Computed values

compound	space group	theory	result
Sr2NiUO6	P21/c	r²SCAN+U	3d orbital population per Ni atom (occupied states) 8.2; normalized first moment of the occupied Ni 3d projected density of states about the VBM -2.76 eV; 6d orbital population per U atom (occupied states) 1.8; normalized first moment of the occupied U 6d projected density of states about the VBM -3.66 eV; 5f orbital population per U atom (occupied states) 2.4; normalized first moment of the occupied U 5f projected density of states about the VBM -2.31 eV
Zr2Au3Ga	Fmmm	r²SCAN	4d orbital population per Zr atom (occupied states) 3.1; band center ε_4d − E_F of occupied Zr states -2.38 eV; 5d orbital population per Au atom (occupied states) 9.5; band center ε_5d − E_F of occupied Au states -5.27 eV; 4s orbital population per Ga atom (occupied states) 1.3; band center ε_4s − E_F of occupied Ga states -7.06 eV
CrNi5Rh6	Cmmm	r²SCAN	3d orbital population per Cr atom (occupied states) 4.9; band center ε_3d − E_F of occupied Cr states -2.51 eV; 3d orbital population per Ni atom (occupied states) 8.7; band center ε_3d − E_F of occupied Ni states -2.29 eV; 4d orbital population per Rh atom (occupied states) 8.3; band center ε_4d − E_F of occupied Rh states -3.02 eV
La2MgP2	P4/mbm	r²SCAN	5d orbital population per La atom (occupied states) 2.2; 4f orbital population per La atom (occupied states) 0.2; band center ε_4f − E_F of occupied La states -1.99 eV; 3p orbital population per P atom (occupied states) 3.9; band center ε_3p − E_F of occupied P states -2.68 eV
InTi₃	Pm3̄n	r²SCAN	3d orbital population per Ti atom (occupied states) 2.9; band center ε_3d − E_F of occupied Ti states -1.23 eV; 5s orbital population per In atom (occupied states) 1.2; band center ε_5s − E_F of occupied In states -6.43 eV; 5p orbital population per In atom (occupied states) 2.9; band center ε_5p − E_F of occupied In states -2.45 eV
MnMgCaO₄F	C2/c	r²SCAN+U	3d orbital population per Mn atom (occupied states) 4.8; normalized first moment of the occupied Mn 3d projected density of states about the VBM -4.30 eV; 2p orbital population per O atom (occupied states) 5.0; normalized first moment of the occupied O 2p projected density of states about the VBM -2.89 eV; 2p orbital population per F atom (occupied states) 5.8; normalized first moment of the occupied F 2p projected density of states about the VBM -4.37 eV
ordered Cs₁.₅Rb₀.₅HgCl₄	P3̄m1	r²SCAN+rVV10	3p orbital population per Cl atom (occupied states) 5.7; normalized first moment of the occupied Cl 3p projected density of states about the VBM -0.98 eV
InS	R3m	r²SCAN+rVV10	5s orbital population per In atom (occupied states) 1.1; normalized first moment of the occupied In 5s projected density of states about the VBM -5.70 eV; 5p orbital population per In atom (occupied states) 1.6; 3p orbital population per S atom (occupied states) 4.6; normalized first moment of the occupied S 3p projected density of states about the VBM -2.94 eV
AlMg₂La₈	C2/m	r²SCAN	5d orbital population per La atom (occupied states) 2.4; band center ε_5d − E_F of occupied La states -0.98 eV; 4f orbital population per La atom (occupied states) 0.1; band center ε_4f − E_F of occupied La states -0.63 eV; 3p orbital population per Al atom (occupied states) 2.1; band center ε_3p − E_F of occupied Al states -1.29 eV
Al₂AgIr₂NiTi₂	P4̄m2	r²SCAN	3d orbital population per Ti atom (occupied states) 2.9; band center ε_3d − E_F of occupied Ti states -2.70 eV; 3d orbital population per Ni atom (occupied states) 8.8; band center ε_3d − E_F of occupied Ni states -2.77 eV; 5d orbital population per Ir atom (occupied states) 8.1; band center ε_5d − E_F of occupied Ir states -3.52 eV
LaScAg	P4/nmm	r²SCAN	5d orbital population per La atom (occupied states) 2.4; band center ε_5d − E_F of occupied La states -1.02 eV; 4f orbital population per La atom (occupied states) 0.1; band center ε_4f − E_F of occupied La states -1.18 eV; 3d orbital population per Sc atom (occupied states) 1.8; band center ε_3d − E_F of occupied Sc states -1.17 eV
KSb₂O₄H₂Te₂	R3̄	r²SCAN	2p orbital population per O atom (occupied states) 5.0; normalized first moment of the occupied O 2p projected density of states about the VBM -5.11 eV; 1s orbital population per H atom (occupied states) 0.4; normalized first moment of the occupied H 1s projected density of states about the VBM -9.42 eV; 5s orbital population per Te atom (occupied states) 1.9; normalized first moment of the occupied Te 5s projected density of states about the VBM -10.98 eV
L12 Pt₃Fe	Pm3̄m	r²SCAN	3d orbital population per Fe atom (occupied states) 6.3; band center ε_3d − E_F of occupied Fe states -4.21 eV; 5d orbital population per Pt atom (occupied states) 9.0; band center ε_5d − E_F of occupied Pt states -3.67 eV
C26H36Br2N4O6	P-1	r²SCAN+rVV10	2p orbital population per N atom (occupied states) 3.7; normalized first moment of the occupied N 2p projected density of states about the VBM -4.88 eV; 4p orbital population per Br atom (occupied states) 5.0; normalized first moment of the occupied Br 4p projected density of states about the VBM -2.41 eV
CoTiGe	P6̄2m	r²SCAN	4p orbital population per Ge atom (occupied states) 3.1; band center ε_4p − E_F of occupied Ge states -4.15 eV
Cr₃W₄	P6/mmm	r²SCAN	5d orbital population per W atom (occupied states) 4.9; band center ε_5d − E_F of occupied W states -2.89 eV; 3d orbital population per Cr atom (occupied states) 5.2; band center ε_3d − E_F of occupied Cr states -2.24 eV
Mn₂ZnCs₃Cl₉	R3m	r²SCAN+U+rVV10	5p orbital population per Cs atom (occupied states) 6.0; normalized first moment of the occupied Cs 5p projected density of states about the VBM -6.64 eV; 3d orbital population per Zn atom (occupied states) 10; normalized first moment of the occupied Zn 3d projected density of states about the VBM -5.77 eV; 3d orbital population per Mn atom (occupied states) 5.2; normalized first moment of the occupied Mn 3d projected density of states about the VBM -2.79 eV
Co₅Cu₃Sr₆Ba₂O₂₄	P2	r²SCAN+U	2p orbital population per O atom (occupied states) 5.0; band center ε_2p − E_F of occupied O states -2.31 eV
SnGa₂AuSr	Imm2	r²SCAN	5d orbital population per Au atom (occupied states) 9.6; band center ε_5d − E_F of occupied Au states -5.17 eV; 4s orbital population per Ga atom (occupied states) 1.3; band center ε_4s − E_F of occupied Ga states -6.05 eV; 4p orbital population per Ga atom (occupied states) 2.3; band center ε_4p − E_F of occupied Ga states -3.18 eV
MnPd₂Si	Cmcm	r²SCAN	4d orbital population per Pd atom (occupied states) 9.3; band center ε_4d − E_F of occupied Pd states -3.94 eV; 3d orbital population per Mn atom (occupied states) 5.5; band center ε_3d − E_F of occupied Mn states -3.33 eV; 3p orbital population per Si atom (occupied states) 2.9; band center ε_3p − E_F of occupied Si states -4.54 eV
C₁₄H₁₅ClN₂	P2₁	r²SCAN+rVV10	2p orbital population per C atom (occupied states) 2.8; normalized first moment of the occupied C 2p projected density of states about the VBM -5.25 eV; 1s orbital population per H atom (occupied states) 0.7; normalized first moment of the occupied H 1s projected density of states about the VBM -5.67 eV; 2p orbital population per N atom (occupied states) 3.6; normalized first moment of the occupied N 2p projected density of states about the VBM -4.75 eV
TcFrF₈	P4/nmm	r²SCAN	4d orbital population per Tc atom (occupied states) 3.8; normalized first moment of the occupied Tc 4d projected density of states about the VBM -5.37 eV; 2p orbital population per F atom (occupied states) 5.4; normalized first moment of the occupied F 2p projected density of states about the VBM -2.07 eV
Sr2Cu(OH)6	P21/c	r²SCAN+U	3d orbital population per Cu atom (occupied states) 9.2; normalized first moment of the occupied Cu 3d projected density of states about the VBM -3.11 eV; 2p orbital population per O atom (occupied states) 5.2; normalized first moment of the occupied O 2p projected density of states about the VBM -2.80 eV; 1s orbital population per H atom (occupied states) 0.3; normalized first moment of the occupied H 1s projected density of states about the VBM -5.67 eV
In₄IrMg	I4/mcm	r²SCAN	5d orbital population per Ir atom (occupied states) 8.3; band center ε_5d − E_F of occupied Ir states -2.56 eV; 5s orbital population per In atom (occupied states) 1.2; band center ε_5s − E_F of occupied In states -5.47 eV; 5p orbital population per In atom (occupied states) 2.1; band center ε_5p − E_F of occupied In states -3.30 eV